formula & system & experiment & method & remark & result \\
\hline
Fm-3m ScSe(100) on P63/mcm Nb5N6(0001), fit 2 & - & - & r2SCAN+rVV10 & - & work of separation 1.28 J/m²; shortest distance across 2.64 Å; contact potential -0.105 eV \\
high tridymite (SiO2) & (10-10)-oriented surface & SiO2 (quartz, P3121): surface energy 1.03 J/m² ((10-10) face) & r2SCAN & may be polar & surface energy 2.64 J/m2 \\
junction between Al0.125Ga0.875As0.375Sb0.625 and Ge0.875Sn0.125 on ZnS0.4Te0.6(110) & - & - & HSE06 with spin–orbit coupling & - & hole barrier from the first layer into the second -0.167 eV; computed first layer's gap 0.822 eV; computed second layer's gap 0.123 eV \\
interface between W(110) and B-type pentoxide-structured Ta2O5(111) & - & - & r2SCAN+rVV10 & - & spacing 1.43 Å \\
orthorhombic Mg2SiO4(101)/orthorhombic Zn2SnO4(011) [spinel (111)] heterostructure, fit 2 & - & - & r2SCAN+rVV10 with HSE06 band edges & - & valence offset (film less substrate) 0.199 eV; conduction offset (film less substrate) 4.16 eV \\
C2/m NbSb2(10-1) on P-3m1 HfSe2(0001) & - & - & r2SCAN+rVV10 & this method failed a lab check: work of separation & work of separation 0.279 J/m² \\
cubic Si(111)/hexagonal Al5C3N(0001) heterostructure, fit 2 & - & - & r2SCAN+rVV10 with HSE06 band edges & - & valence offset (film less substrate) 1.13 eV; conduction offset (film less substrate) -0.0593 eV \\
Im-3m Fe(110) on P31c Ge3N4(10-10) & - & - & r2SCAN+rVV10 & - & shortest distance across 2.00 Å; interface dipole 0.623 eV \\